1. zinc blende Al0.75Sc0.25N with Zn on 8.33% of the cation sites and O on 8.33% of the anion sites, stress-free, one quasi-random Al32Sc12Zn4N44O4 cell: r2SCAN+rVV10 average Bader charge per Al atom 2.49 e, average Bader charge per Sc atom 1.88 e, average Bader charge per Zn atom 1.08 e, average Bader charge per N atom -2.28 e, average Bader charge per O atom -1.50 e
2. wurtzite AlN (P6₃mc, No. 186), Pt_Al center: DD-RSH-CAM (remark: spin-orbit coupling matters here, and is left out; less sure for a partly filled d or f shell) E(2+/3+) - E_VBM 0.37 eV, E_CBM - E(2+/3+) 6.03 eV, E(+/2+) - E_VBM 1.03 eV, E_CBM - E(+/2+) 5.37 eV, E(0/+) - E_VBM 2.00 eV, E_CBM - E(0/+) 4.39 eV
3. glassy SiO₂ of low density, one Cl2 molecule, one amorphous cell, at its Si9O9 ring bottleneck, nearest atom 2.3 Å from the center in the gas-free matrix, minimum penetrant–matrix distance Cl–O 2.68 Å: PBE0-D3(BJ) on r2SCAN+rVV10 geometries (remark: not checked against measurements; the glass is a bond-switching model) overall permeation barrier along the optimal minimum-energy path (MEP) through the glass, referenced to the isolated gas species 0.86 eV, diffusion barrier (highest point on the lowest-barrier path through the glass, relative to the lowest-energy site) 1.33 eV
4. the reaction CH2CCHCCH* → CHCCHCCH* + H* on Mo(110): harmonic transition-state theory on rev-vdW-DF2 (remark: this method missed its lab check on barriers) log10(k_1/s⁻¹), forward step, T = 200 °C 11.8, log10(k_1/s⁻¹), forward step, T = 300 °C 12.1, log10(k_1/s⁻¹), forward step, T = 400 °C 12.3, 300 °C reverse rate constant per site at unit coverages, log10(k/s⁻¹) 5.1, base-10 logarithm of the reactive sticking coefficient at 300 °C 0.0